## crystalline CuMo–a-Al2O3 interface, interfacial oxygen 4.5 nm⁻²
r2SCAN meta-GGA results
remark: a learned potential made the glass; this method failed its lab check
effective work function: 4.742 eV

## largely disordered HfPt–a-Al2O3 interface, interfacial oxygen 2 nm⁻²
r2SCAN meta-GGA results
remark: a learned potential made the glass; this method failed its lab check
effective work function: 3.739 eV

## crystalline RuW–a-ZrO2 interface, interfacial oxygen 2 nm⁻²
r2SCAN meta-GGA results
remark: a learned potential made the glass; this method failed its lab check
effective work function: 4.184 eV

## crystalline IrW–a-HfSiO4 interface
r2SCAN meta-GGA results
remark: a learned potential made the glass; this method failed its lab check
effective work function: 4.777 eV

## Ni3Mg on amorphous ZrO2
r2SCAN meta-GGA results
remark: a learned potential made the glass; this method failed a lab check: effective work function on HfO₂
effective work function: 3.769 eV

## largely disordered Hf3Pt–a-HfO2 interface, interfacial oxygen 7 nm⁻²
r2SCAN meta-GGA results
remark: a learned potential made the glass; this method failed its lab check
effective work function: 3.538 eV

## crystalline Nb3TiN4–a-HfO2 interface
r2SCAN meta-GGA results
remark: a learned potential made the glass; this method failed its lab check
effective work function: 3.583 eV

## YSi3–a-HfO2 interface
r2SCAN meta-GGA results
remark: a learned potential made the glass; this method failed a lab check: effective work function on HfO₂
effective work function: 3.533 eV

## crystalline NbW–a-Al2O3 interface, interfacial oxygen 7 nm⁻²
r2SCAN meta-GGA results
remark: a learned potential made the glass; this method failed its lab check
effective work function: 4.559 eV

## crystalline TiYN2 on amorphous HfO2 with 7 O/nm² between them
r2SCAN meta-GGA results
remark: a learned potential made the glass; this method failed its lab check
effective work function: 3.534 eV

## crystalline Ti3Zn–a-Al2O3 interface
r2SCAN meta-GGA results
remark: a learned potential made the glass; this method failed its lab check
effective work function: 3.867 eV

## CoW–a-HfO2 interface
r2SCAN meta-GGA results
remark: a learned potential made the glass; this method failed a lab check: effective work function on HfO₂
effective work function: 4.232 eV